{"formula": "H2O on a β-Si3N4(0001) substrate with NH2 and NH areal densities of 6.0 and 6.0 nm⁻², respectively", "case": "molecular adsorption, coverage 0.67 nm⁻²", "xc": "rev-vdW-DF2//r2SCAN+rVV10", "remark": "not checked against measurements", "binding energy to the surface (negative if bound) [eV]": -0.47}
{"formula": "Cr(CO)6 on clean Ge(100)-p(2×2) with buckled dimers", "case": "molecular adsorption, coverage 0.78 nm⁻²", "xc": "HSE06-D3//r2SCAN+rVV10", "remark": "the same calculation in r2SCAN+rVV10 missed its lab check", "binding energy to the surface (negative if bound) [eV]": -0.64}
{"formula": "Hf(CH3)2Cp2 adsorbed on Hf/N-terminated HfN(100)", "xc": "rev-vdW-DF2", "remark": "this method missed its lab check; the program warned about an electronic state", "ΔE_ads (negative for stable adsorption) [eV]": -1.07, "E_form (ref. Hf(s), CH4(g), H2(g)) [eV]": 9.87}
{"formula": "InMe3 adsorbed on bare AlN(10-10)", "case": "coverage 1.08 per nm², intact", "xc": "r2SCAN+rVV10", "remark": "not checked against measurements; partly dissociated, with a bond stretched by over 18%; at best metastable, as a reacted form is lower in r2SCAN+rVV10", "binding energy to the surface (negative if bound) [eV]": -2.60}
{"formula": "Al(NMe2)3 adsorbed on bare CoSi2(111), ending in a Si-Co-Si trilayer", "case": "molecular adsorption, coverage 0.91 nm⁻²", "xc": "rev-vdW-DF2", "remark": "not checked against measurements; counts from the monomer, though the vapour can be largely dimers", "binding energy to the surface (negative if bound) [eV]": -3.04}
{"formula": "Zr(NMe2)4 adsorbed on bare Si(100), with buckled dimers (p(2×2))", "case": "molecular adsorption, coverage 0.85 nm⁻²", "xc": "r2SCAN+rVV10", "remark": "this method missed its lab check", "binding energy to the surface (negative if bound) [eV]": -4.44}
{"formula": "NO(ads) on Mo(111)", "xc": "optB88-vdW//rev-vdW-DF2", "remark": "the same calculation in rev-vdW-DF2 missed its lab check", "ΔE_ads (negative for stable adsorption) [eV]": -3.48, "formation energy relative to NH3(g), H2O(g) and H2(g) [eV]": 0.62}
{"formula": "CoAl(110) slab with Al/Co termination carrying adsorbed Al(N(CH3)2)F2", "xc": "r2SCAN+rVV10//rev-vdW-DF2", "remark": "the same calculation in rev-vdW-DF2 missed its lab check; the slab's lower magnetic state isn't used", "ΔE_ads (negative for stable adsorption) [eV]": -2.42, "E_f [Al(s)/CH4(g)/NH3(g)/HF(g)/H2(g) references] [eV]": -3.21}
{"formula": "NMe3 adsorbed on bare Rh(111)", "case": "molecular adsorption, coverage 1.01 nm⁻²", "xc": "r2SCAN+rVV10", "remark": "this method missed its lab check", "binding energy to the surface (negative if bound) [eV]": -1.59}
{"formula": "H2O(ads) on Cu(111)", "xc": "rev-vdW-DF2", "remark": "this method missed its lab check", "ΔE_ads (negative for stable adsorption) [eV]": -0.31}
{"formula": "atomic Cl adsorbed on GaN(0001), with H on three in four of the top Ga atoms", "case": "coverage 0.95 per nm²", "xc": "rev-vdW-DF2//r2SCAN+rVV10", "remark": "not checked against measurements; a self-trapped state could be lower; the gap nearly closes, so it's sensitive to the cell and method; the slab has an unscreened polarization field; at best metastable, as a reacted form is lower in r2SCAN+rVV10", "binding energy to the surface (negative if bound) [eV]": -2.05, "Ead referenced to 0.5 Cl2 [eV]": -0.64}
{"formula": "SiHCl3 adsorbed on Si-terminated C54-TiSi2(111) precovered with 8.8 Si per nm²", "case": "1.36 nm² cell", "xc": "RPBE//rev-vdW-DF2", "remark": "the same calculation in rev-vdW-DF2 missed its lab check on clean surfaces", "ΔE_ads (negative for stable adsorption) [eV]": 0.24}